Computed values

crystal	space group	system	method	remark	result
NiSi2 (nickel silicide)	Fm-3m	Ir solute, rich limits set by the pure elements or spontaneous vacancies, ignoring other compounds	optB86b-vdW on r²SCAN geometries	the same calculation in r2SCAN missed its lab check; may not be converged with the cell's size; this route is in doubt	Ni-rich equilibrium activation enthalpy of diffusion via V_Si, with its most stable site as the zero of energy 1.47 eV; activation energy for Si-vacancy-mediated diffusion at equilibrium under Si-rich conditions, referenced to the most stable site 3.00 eV
an extra Mg atom in amorphous silicon oxycarbide with 9% C and no H	-	mean over cells' lowest sites	DFT-r2SCAN	not checked against measurements; the glass is a bond-switching model; a charge between them is left out, as it didn't stay on the guest	(2+/0) transition level above the valence band 2.41 eV
amorphous In-Zn oxide (In:Zn = 1:3)	-	O atom (bonded to 4 Zn; 3.19 Å from the defect) at an O vacancy holding two H (charge +2; as one H on metal and a hydroxyl; the missing O was bonded to 4 Zn; nearest metals Zn at 1.9 Å, Zn at 1.9 Å, Zn at 2.1 Å, Zn at 3.2 Å and Zn at 3.4 Å)	HSE06 on r²SCAN geometries	such values missed their lab check; a learned potential made the glass	oxygen-17 quadrupolar coupling C_Q -1.34 MHz
InAs (indium arsenide)	F-43m	in shear on (001) along [100], other stresses relaxed	DFT-r2SCAN	-	minimum phonon frequency over q-points commensurate with a small supercell at a shear strain of 28% (excluding acoustic modes at Γ, imaginary given as negative) 0.76 THz
excess Co atom in non-crystalline WO3	-	mean over cells' lowest sites	HSE06 on r²SCAN geometries	not checked against measurements; a learned potential made the glass	(3+/2+) triple donor level above the valence band 1.29 eV
reaction W(CH3)* → W* + CH3* on Si-terminated tetragonal WSi2(112) precovered with 4.8 CH per nm²	-	1.24 nm² cell	r²SCAN+rVV10//rev-vdW-DF2	the same calculation in rev-vdW-DF2 missed its lab check on clean surfaces' barriers; the layer rearranges into a higher form than its reference, and a lower one may exist; the surface itself rearranges; only an estimate, as no saddle converged	reverse barrier height, Eb,rev, from products at infinite separation on the surface 1.83 eV
reaction Ti(CH3)(Cp)* → Ti(Cp)* + CH3* on Si/Ti-terminated Ti5Si3(0001)	-	-	RPBE//rev-vdW-DF2	this method puts whole depositions too far uphill; the program warned about an electronic state	surface reaction energy ΔE, each adsorbate in its own cell -1.29 eV
c-BN	-	pair made of interstitial H and a vacancy on the B sublattice, charge +1, spin 3/2, about C3v symmetry, nucleus: N with 3 B at 1.53 Å, with the most spin, mean of 3 alike	PBEsol on HSE06 geometries	a state with opposed spins is lower; not HSE06's ground state; not a gapped ground state in this method	¹⁴N isotropic hyperfine coupling constant 7.57 MHz; dipolar hyperfine coupling T of ¹⁴N (A∥ = A_iso + 2T) 8.76 MHz; ¹⁴N quadrupole coupling constant e²qQ/h 1.39 MHz; Voronoi spin population of the atom 0.507 electrons
α-quartz SiO2	P3221	pair made of a Ga-for-Si substitution and an As-for-Si substitution, charge -1, spin 1/2, about C1 symmetry, nucleus: Si with 4 O at 1.60 to 1.63 Å, 2.96 Å from the atom with the most spin	PBEsol on HSE06 geometries	this charge is never the stable one; the isotropic part lacks core polarization	isotropic hyperfine interaction with the ²⁹Si nucleus 10.6 MHz; ²⁹Si anisotropic HFCC A_aniso (A∥ = A_iso + 2A_aniso) -0.60 MHz
individual gallium atom adsorbed on Si(111) whose outermost atoms are each terminated by one hydrogen atom	-	-	transition-state theory on rev-vdW-DF2 with r²SCAN+rVV10's prefactor	the same calculation in r2SCAN+rVV10 missed its lab check on barriers	adatom hop rate per path along the easy diffusion direction at 25 °C 6.2e+10 s⁻¹
bare NiAl(110) following nitrogen adsorption, 17.3 × 10¹⁴ cm⁻² N added	-	0.92 nm² cell	r²SCAN+rVV10	a rebuilt layer, which a real surface needn't reach; r2SCAN+rVV10's magnetism here may be an artefact	mean QTAIM (Bader) atomic charge in the starting surface, surface Al subsequently bonded to 2 added N 2.00 e; mean Al–Ni back-bond length before modification, for back bonds that stay intact, surface Al bonded to 2 of the added N 2.458 Å
excess Hf atom in non-crystalline Ta75Si25	-	relaxed from the largest voids, mean over sites	RPBE on r²SCAN geometries	the same calculation in r2SCAN missed its lab check; a learned potential made the glass; single hops understate the barrier to diffusion	energy barrier of the most facile single hop 1.57 eV; transition-state solution energy for the easiest hop, relative to bulk hafnium 3.19 eV